{"formula": "bilayer of BiTeCl (Te-Bi-Cl from the bottom) in AbC BcA stacking", "case": "sites lettered from the bottom, anions in capitals", "xc": "optB86b-vdW", "remark": "not checked against measurements; sensitive to the choice of valence shells", "energy difference ΔE from the AbC AbC configuration [meV per unit cell]": 6.63, "interlayer separation measured between the facing planes of atoms [Å]": 3.039}